Calculated properties

Within r²SCAN, an O atom (bonded to 2 Ga and 2 Zn; 3.93 Å from the defect) at an O vacancy (charge 0; the missing O was bonded to 1 Ga and 2 Zn; nearest metals Ga at 1.6 Å, Zn at 1.7 Å, Zn at 1.8 Å, In at 3.0 Å and Ga at 3.4 Å) in a-In–Ga–Zn–O with cation ratio In:Ga:Zn = 5:1:3 (remark: such values missed their lab check; a learned potential made the glass) is found to have a C_Q (e²qQ/h) of ¹⁷O of 3.20 MHz and an asymmetry parameter of the nuclear quadrupole interaction of 0.74.
A platinum dopant on a silicon site in quartz (SiO$_{2}$) in #154 (net spin 1 μB at charge -1 and 0 μB at charge -2, in a metastable form at charge -2) was studied in DD-r2SCAN (remark: such barriers missed their lab check, and real ones can be far lower), where its classical thermal barrier for electron capture from the 1D configuration-coordinate model, starting charge state -1 equals 1.14 eV and its electron capture barrier from Marcus theory (initial charge state -1) equals 1.17 eV.
The reaction [C2H3O2]* + Ru(C6H6)(chd) → [C2H3O2]Ru(C6H6)* + chd (Ru(C6H6)(chd) = (benzene)(1,3-cyclohexadiene)ruthenium) at a full inhibitor layer of acetic acid (bound by AcOH + NH2* → C2H3O2* + NH3; 4.3 per nm²) on amorphous Si3N4 with 4.3 NH2 and 4.3 NH per nm² (1.16 nm² cell, gas at 10 Pa) was studied in transition-state theory on rev-vdW-DF2//r2SCAN+rVV10 (remark: not checked against measurements; from a constrained structure, not a true saddle; its edge-sharing tetrahedra may be unusually reactive; one patch of a glass that a learned potential made; the slab has a lower form; the true top may be higher; with estimated vibrations), where its log10 of the net rate per site in s⁻¹ at 150 °C, ignoring competing reactions equals -34.7, its log10 of the net rate per site in s⁻¹ at 250 °C, ignoring competing reactions equals -28.3 and its log10 of the net rate per site in s⁻¹ at 350 °C, ignoring competing reactions equals -23.8.
Carbon atoms randomly occupying nitrogen lattice sites in ZrN in #225 (2.9 per 100 lattice sites, or 6% of the N sites) was studied in r2SCAN on PBEsol geometries, where its density of states at the Fermi level equals 0.34 states/(eV atom).
Within ωB97M(2)//PBE0-D3(BJ), the gas-phase reaction SiMe3Cl + HF → SiMe3F + HCl is found to have a ΔH_298K for the reaction of -39.0 kJ mol⁻¹.
Within ωB97M-V//r2SCAN+rVV10, the etch step *Ga + *AsH + HF(g) + HF(g) → *Ga-F + *AsH-H + HF(g) (HF splitting its H-F bond over Ga and AsH, with a second HF as the proton's relay) on GaAs(110), with one OH on each top Ga and one H on each top As (1.35 nm² cell) (remark: not checked against measurements; a better way to the gas may need less; the surface is metastable, as it has a lower form) is found to have an effective activation energy E$_{a}$,eff (largest uphill climb from any state to a later one, desorption included) of 2.55 eV.
CHCHCHCHCCHC(a) → CCHCHCHCCHC(a) + H(a) on the Ru(10$\bar{1}$1) facet was studied in harmonic transition-state theory on r2SCAN+rVV10//rev-vdW-DF2 (remark: the same calculation in rev-vdW-DF2 missed its lab check on barriers), where its log10 of the rate constant of the forward reaction in s⁻¹ at 200 °C equals 12.4, its log10 of the rate constant of the forward reaction in s⁻¹ at 300 °C equals 12.6, its log10 of the rate constant of the forward reaction in s⁻¹ at 400 °C equals 12.7 and its log10 of the reverse rate constant in s⁻¹ at 300 °C, per site at unit coverages equals 4.8.
the reaction InHF$_{2}$(g) → InHF(g) + F(g) was studied in CCSD(T)//ωB97X-D3(BJ) (remark: not checked against measurements), where its bond dissociation energy at 0 K equals 4.81 eV.
the dissociation of [Ge(H$_{3}$SiO$_{4}$)(OH)$_{4}$]⁻ into [Ge(H$_{2}$SiO$_{4}$)(OH)$_{4}$]²⁻ and H⁺ in water (ligand, in any protonation state: silicate) was studied in PBE0-D3(BJ)/SMD//B3LYP-D4 with no outer waters and a literature proton hydration energy (remark: the same calculation in ωB97M-V/SMD missed its lab check; the method's mean absolute error on like measurements is 4.1 log units), where its dissociation constant (pKa, 25 °C) equals 18.3.
Within r2SCAN-D4/SMD//B3LYP-D4, the oxidation of the SiGe model compound Ge(SiH$_{3}$)$_{3}$–H at the Ge–H bond with HO$_{2}$⁻ in aqueous solution (3 further explicit waters, etchant at 1 mol/L, one-step oxidation) (remark: this method missed its lab check; ωB97M-V's barriers for Ge and SiGe are far above those from measured etch rates) is found to have an activation free energy at 25 °C (largest rise from the reactants or any earlier minimum) of 65.7 kJ mol⁻¹ and a log10 of the reaction rate per bond in 1/s from the Eyring equation at 25 °C with 1 M etchant of 1.3.
An O atom (bonded to C) of intact adsorbed CO on clean amorphous InGaZnO$_{4}$ surface (coverage 0.86 per nm²) was studied in HSE06 ΔSCF on r2SCAN+rVV10 geometries (remark: not checked against measurements; one small patch, and a learned potential made the glass; a bond of the surface opens), where its O 1s core-level shift (CLS) from the line of O bound to C in gas-phase CO equals -6.09 eV.
Within HSE06 on r2SCAN geometries, an O atom (bonded to 3 In and 1 Ga at 2.12 to 2.22 Å) in a-In-Ga-O (cation ratio In:Ga = 1:1) (defect-free, quenched sample 3) (remark: such values missed their lab check; a learned potential made the glass) is found to have a C_Q (e²qQ/h) of ¹⁷O of 3.33 MHz.
Within r2SCAN molecular dynamics, the O recoil in HfO$_{2}$ (monoclinic baddeleyite structure, axes a < b < c, β = 99°, bonded to 4 Hf, 192-atom cell at 0 K, kicked about 3° off [001], 50° from pointing at a bonded neighbour, on a line that passes 0.2 Å from the O atom 2.6 Å ahead, one trajectory after a recoil of 20.6 eV) (remark: may be off, as a trajectory didn't conserve energy well) is found to have an E$_{kin}$ of the PKA at 27.36 fs of 1.44 eV, an E$_{kin}$ of the PKA at 41.97 fs of 0.18 eV, an E$_{kin}$ of the PKA at 62.26 fs of 0.42 eV, an E$_{kin}$ of the PKA at 95.95 fs of 0.33 eV, an E$_{kin}$ of the PKA at 140.44 fs of 0.43 eV and an E$_{kin}$ of the PKA at 209.15 fs of 0.05 eV.
gaseous Re(O)H (name: hydridooxorhenium) was studied in PBE0-D3(BJ)//ωB97X-D3(BJ) (remark: the singlet is spin-contaminated, so the true gap is probably about twice this; a ground state's spin is unsure), where its singlet–triplet electronic energy gap (E$_{S}$ − E$_{T}$) equals 0.19 eV.
Within r²SCAN, In_Al point defect close to the interface of amorphous Al$_{2}$O$_{3}$ on amorphous InGaZnO$_{4}$ (0.8 Å into the amorphous Al2O3 from interface 1, at a site bonded to 4 O) (remark: one site in one model; shallow levels aren't counted) is found to have a q for E$_{VBM}$ ≤ E$_{F}$ ≤ E$_{CBM}$ in a-InGaZnO$_{4}$ of 0.00 e.
Within r²SCAN, an In atom (bonded to 5 O; 2.86 Å from the defect) at interstitial H (charge +1; as a hydroxyl; nearest metals In at 2.4 Å, In at 2.6 Å, In at 2.8 Å, In at 2.9 Å and In at 3.4 Å) in a-In–Ga–Zn–O with cation ratio In:Ga:Zn = 3:1:2 (remark: not checked against measurements; a learned potential made the glass; without the cell's charged background, about 0.2 eV higher per unit of positive charge; with the core hole its sign may differ) is found to have an initial-state In 1s core-level binding energy shift relative to the In average in the defect-free film of 0.17 eV and an initial-state indium 1s core-electron binding energy minus that of the same atom without the defect of -0.03 eV.
Within DD-PBE0, H interstitial in amorphous In-Ga-Zn-O (In:Ga:Zn = 1:3:2) (remark: a learned potential made the glass; not checked against measurements; in r2SCAN it would probably ionise first at some sites) is found to have a standard deviation over sites of the lowest single-hop migration barrier for H moving between metal atoms, charge state -1 of 0.35 eV.
the gas-phase dissociative electron attachment e⁻ + InMe2(OH) → InMe2 + OH⁻ was studied in CCSD(T)//ωB97X-D3(BJ) (remark: not checked against measurements), where its E$_{th}$ (thermochemical, 0 K) equals 2.27 eV.
Within HSE06, an O vacancy near the interface of amorphous HfO2 on amorphous In3GaZn2O8 (2.0 Å into the amorphous HfO2 from interface 1, total charge +1, reaction: H in the O vacancy → the vacancy + H on a nearby anion) (remark: one path at one site in one model; the products have a lower arrangement; not checked against measurements) is found to have a barrier height for the reverse reaction of 0.45 eV and a reaction energy, ΔE of 1.47 eV.
CH$_{2}$CHCH$_{2}$* decomposition to CH$_{2}$CHCH* + H* over Co/Si-terminated CoSi(100) with 13.7 atoms/nm² of predeposited silicon (1.17 nm² cell) was studied in RPBE//rev-vdW-DF2 (remark: the surface itself rearranges; the layer rearranges into a higher form than its reference, and a lower one may exist; the barrier may be far too high, as the path may not begin at the reactant's lowest pose), where its activation energy from the adsorbed reactant equals 1.84 eV.
Within rev-vdW-DF2, N$_{2}$H$_{4}$* dissociation to 2 NH$_{2}$* on Rh(111) pre-covered with 4.0 Cl atoms/nm² (1.01 nm² cell) (remark: not checked against measurements) is found to have a ΔE$_{rxn}$ (species adsorbed separately) of -1.03 eV.
polar o-ZrO$_{2}$ with 9.38% of the cations replaced by Cd and 4.69% of the O sites left vacant as compensation (stress-free, one quasi-random Zr29Cd3O61 cell) was studied in HSE06 on r2SCAN+rVV10 geometries (remark: not checked against measurements; the polar phase is strongly distorted), where its computed electronic band gap (counting any defect levels) equals 4.9 eV.
the Si vacancy on Hf/Si-terminated FeB-type HfSi(110) (ideal cut) was studied in r²SCAN (remark: this method missed its lab check on pure metals' adatoms; a lower path may exist; uses lower magnetic states in which it wasn't relaxed; another, rearranged cut of this plane is lower; this ideal face wouldn't be stable in equilibrium), where its hopping barrier along [001] equals 2.56 eV, its sum of formation and migration energies for diffusion along [001], stoichiometric composition at 300 °C equals 4.80 eV, its hopping barrier across [001] equals 2.71 eV and its total activation energy of diffusion (E$_{form}$ + E$_{mig}$), direction perpendicular to [001], stoichiometric crystal at 300 °C equals 4.95 eV.
A C atom (in C3H5O; bonded to O and C, and to O of the surface) of reacted EtCOOH (split into C3H5O (on Ir and O) and OH (on Ir)) on Ir(111)-(2×2) with 0.25 ML of O in fcc sites (coverage 0.98 per nm²) was studied in r2SCAN+rVV10 (remark: other products may be lower), where its C-O bond distance equals 1.27 Å, its bonded C–C distance equals 1.50 Å, its C(adsorbate)-O(surface) bond distance equals 1.27 Å and its vertical offset Δz from the highest non-H atom of the pre-adsorption surface equals 1.4 Å.